Calculated properties

CrHfVO$_{6}$ (P4$_{2}$nm, tetragonal) was studied in r2SCAN+U shifted to the HSE06 gap, where its RI (long-wavelength limit) equals 2.60, its high-frequency relative permittivity equals 6.76, its refractive index at 589 nm equals 3.04, its Δn(λ → ∞) equals 0.154, its Δn(589 nm) equals 0.129 and its lowest photon energy with direct absorption coefficient α$_{dir}$ ≥ 1 μm⁻¹ equals 2.22 eV. NaBeMnSe$_{3}$ (Cmcm, orthorhombic) was studied in r2SCAN, where its per-atom electron population of the occupied Mn(3d) states equals 5.3, its mean energy of the filled manganese 3d states measured from the Fermi level equals -3.46 eV, its per-atom electron population of the occupied Se(4p) states equals 4.7 and its mean energy of the filled selenium 4p states measured from the Fermi level equals -2.95 eV.